Calculated properties

| Compound | Space group | Case | Functional | Remark | E<sub>f</sub> [eV atom⁻¹] |
|---|---|---|---|---|---|
| In2AlPAs2 | Pm | - | r²SCAN+rVV10 | doubtful: it includes the strain energy of another functional's geometry | -0.42 |
| Ru4Bi7Pb | Cm | - | r2SCAN | - | 0.12 |
| RuCo<sub>2</sub>Ni | P-6m2, no. 187 | - | PBEsol | - | 0.12 |
| CaPd2Au4 | I4/mmm | - | rev-vdW-DF2 | doubtful: it includes the strain energy of another functional's geometry | -0.42 |
| MnFe<sub>3</sub>Co<sub>2</sub>Ni<sub>4</sub> | Pmm2, no. 25 | - | HSE06 | doubtful: it relaxed to a cell whose proportions differ from the given one's by over 8% | -0.13 |
| Pd<sub>2</sub>AgSb | Fm-3m, no. 225 | - | r2SCAN | - | -0.30 |
| Mg<sub>2</sub>ZrRh | P4mm, no. 99 | - | PBEsol | - | -0.34 |
| Sn<sub>3</sub>S<sub>2</sub>SeTe<sub>3</sub> | R3, no. 146 | - | rev-vdW-DF2 | - | -0.21 |
| Os<sub>2</sub>SiGe | P2<sub>1</sub>, no. 4 | - | SevenNet-0 (machine-learned potential) | - | -0.24 |
| MnNiSTe | R3m, no. 160 | - | LDA | doubtful: it includes the strain energy of another functional's geometry | -0.23 |
| BaBi<sub>2</sub>F<sub>12</sub> | P-1, no. 2 | sheet, 1 layer | SevenNet-l3i5+D3(BJ) (machine-learned potential) | - | -2.35 |
| ZrTiNb2Si8 | C222 | - | LDA | doubtful: it includes the strain energy of another functional's geometry | -0.64 |
| Ti4AuZn | P4/mmm | - | r2SCAN | - | -0.29 |
| Ti<sub>6</sub>Ir<sub>7</sub>Al<sub>16</sub> | Fm-3m, no. 225 | - | vdW-DF-cx | doubtful: it includes the strain energy of another functional's geometry | -0.73 |
| YAuAl | Pnma, no. 62 | - | PBEsol | - | -0.85 |
| HfPd2Si2 | I4/mmm | - | PET-MAD-S 1.6 (machine-learned potential) | - | -0.70 |
| BaGa2Se4 | Cccm | - | PBEsol | - | -1.08 |
| BaSn<sub>2</sub>Te<sub>3</sub> | P-3m1, no. 164 | - | OFR2 | doubtful: it includes the strain energy of another functional's geometry | -0.78 |
| Zr2Co2Al | Immm | - | LDA | doubtful: it includes the strain energy of another functional's geometry | -0.53 |
| NbW6Mo5 | Immm | - | HSE06 | doubtful: it includes the strain energy of another functional's geometry | -0.03 |
| V<sub>2</sub>CAs<sub>2</sub> | R-3m, no. 166 | sheet, 1 layer | rVV10 | - | -0.28 |
| CaPdPtAu<sub>4</sub> | I-4m2, no. 119 | - | r²SCAN-L | - | -0.41 |
| La<sub>6</sub>InPbGe | P-6, no. 174 | - | PBEsol | - | -0.50 |
| Fe<sub>5</sub>O<sub>8</sub> | C2/m, no. 12 | - | HSE06 | doubtful: it includes the strain energy of another functional's geometry | -1.43 |
| ZrSnSe<sub>4</sub> | Imm2, no. 44 | sheet, 1 layer | r²SCAN+rVV10 | - | -0.89 |
| Cu<sub>2</sub>ZnGa<sub>2</sub>Se<sub>5</sub> | Cm, no. 8 | - | MACE-MPA-0 (machine-learned potential) | - | -0.53 |
| TiAgAuGa | P4/nmm | - | MACE-MPA-0 (machine-learned potential) | - | -0.16 |
| Ba<sub>2</sub>SrSnTe<sub>4</sub> | Amm2, no. 38 | - | r2SCAN | - | -1.59 |
| SnTiNb2S8 | C2 | sheet, 1 layer | PET-OMAD-S (machine-learned potential) | doubtful: it includes the strain energy of another functional's geometry | -0.91 |
| Zr<sub>12</sub>AlGaO<sub>2</sub> | R-3, no. 148 | - | PBEsol | - | -0.82 |
| Rb<sub>5</sub>Cl<sub>4</sub>I | I4/mmm, no. 139 | - | PBEsol | - | -1.88 |
| Cr2In4Se7S | Cm | - | r2SCAN | - | -0.71 |